{"compound": "amorphous SiO2 with 4.1 OH per nm²", "system": "reaction [C7H5O2]* + MoCl5 → Cl* + [C7H5O2]MoCl4 at a full inhibitor layer of benzoic acid (bound by PhCOOH + OH* → C7H5O2* + H2O; 3.4 per nm²), 1.45 nm² cell", "method": "optB88-vdW//r2SCAN+rVV10", "remark": "not checked against measurements; one patch of a glass that a learned potential made; the slab has a lower form", "TS energy relative to separated reactants [eV]": 1.23, "ΔE‡ (from the adsorbed state) [eV]": 2.11, "ΔE, separated reactants → adsorbed products [eV]": -1.19, "reaction energy to the fully separated products, referenced to the separated reactants [eV]": 0.04}
{"compound": "amorphous HfO2 with 6.7 OH/nm²", "system": "reaction Ge2H6 → Ge2H5* + H* (with the H going to the surface's O), 1.19 nm² cell, gas at 10 Pa", "method": "transition-state theory on rev-vdW-DF2//r2SCAN+rVV10", "remark": "this method missed its lab check on sticking probabilities; one patch of a glass that a learned potential made; other bonds change too; the product can fall back, so it assumes a further step that takes 1 s; with estimated vibrations", "log10(r_net / s⁻¹) per site at 150 °C, competing reactions neglected": -12.5, "log10(r_net / s⁻¹) per site at 250 °C, competing reactions neglected": -12.7, "log10(r_net / s⁻¹) per site at 350 °C, competing reactions neglected": -12.7, "log10(r_net / s⁻¹) per site at 450 °C, competing reactions neglected": -12.8}
{"compound": "bare W(110)", "system": "reaction [C6H5N]H* + MoO2(acac)2 → [C6H5N]MoO2(acac)* + Hacac (MoO2(acac)2 = bis(acetylacetonato)dioxomolybdenum) at a full inhibitor layer of aniline (bound by aniline → C6H6N* + ½ H2; 2.7 per nm²), 1.48 nm² cell", "method": "optB88-vdW//r2SCAN+rVV10", "remark": "not checked against measurements; from a constrained structure, not a true saddle", "TS energy relative to separated reactants [eV]": -1.05, "ΔE‡ (from the adsorbed state) [eV]": 1.61}
{"compound": "wz-CoO(0001) with 5.7 bridging OH nm⁻², as a model of the native oxide on cobalt", "system": "reaction HfCl4 → HfCl3* + Cl* at a full inhibitor layer of butylphosphonic acid (bound by BuPO3H2 → PC4H10O3* + H*; 2.8 per nm²), 1.40 nm² cell, gas at 10 Pa", "method": "transition-state theory on r2SCAN+rVV10", "remark": "not checked against measurements; a higher saddle may lie on the way; from a constrained structure, not a true saddle; with estimated vibrations", "log10 of the prefactor of the reaction from the adsorbed state in s⁻¹ at 250 °C": 13.6, "common logarithm of the forward reaction rate coefficient (per second, from the adsorbed state) at 250 °C": 8.5}
{"compound": "β-Si3N4(0001) with 6.0 Si-H/nm² and 6.0 NH/nm²", "system": "reaction Si-H* + MoF6 → Si-F* + MoHF5, 1.50 nm² cell", "method": "optB88-vdW//r2SCAN+rVV10", "remark": "not checked against measurements", "ΔE, separated reactants → adsorbed products [eV]": -0.67, "reaction energy to the fully separated products, referenced to the separated reactants [eV]": -0.19, "byproduct desorption energy, E_des [eV]": 0.48}
{"compound": "bare TiN(100) slab", "system": "reaction RuO4 → RuO3* + O* at a full inhibitor layer of methanesulfonic acid (bound by MeSO3H → CH3SO3* + ½ H2; 5.6 per nm²), less one molecule per cell,, 1.78 nm² cell", "method": "optB88-vdW//r2SCAN+rVV10", "remark": "not checked against measurements", "ΔE, separated reactants → adsorbed products [eV]": -2.59}
{"compound": "bare C54-TiSi2(001)", "system": "reaction [C2H3O2]* + Hf(NMe2)4 → NMe2* + [C2H3O2]Hf(NMe2)3* (Hf(NMe2)4 = tetrakis(dimethylamido)hafnium) at a full inhibitor layer of acetic acid (bound by AcOH → C2H3O2* + H*; 3.2 per nm²), less one molecule per cell,, 1.57 nm² cell, gas at 10 Pa", "method": "transition-state theory on rev-vdW-DF2//r2SCAN+rVV10", "remark": "not checked against measurements; an unconfirmed saddle; the product can fall back, so it assumes a further step that takes 1 s; the slab has a lower form; with estimated vibrations", "log10(r_net / s⁻¹) per site at 150 °C, competing reactions neglected": -10.7}
{"compound": "bare molybdenum(110)", "system": "MoCl5 adsorbed on a full inhibitor layer of phenylphosphonic acid (bound by PhPO3H2 → PC6H6O3* + ½ H2; 2.0 per nm²), 1.54 nm² cell", "method": "r2SCAN+rVV10", "remark": "not checked against measurements; the adsorbed precursor is ionized, so this holds only at about one per cell", "E_ads of the molecule (negative = bound) [eV]": -2.85}